Simulation summary

According to r2SCAN meta-GGA, schiavinatoite (NbBO₄) has a mean longitudinal optical phonon energy ħω_LO of 98 meV.
At the r2SCAN meta-GGA level, monoclinic AlNbO4 (space group C2/m) shows a mean longitudinal optical phonon energy ħω_LO of 93 meV.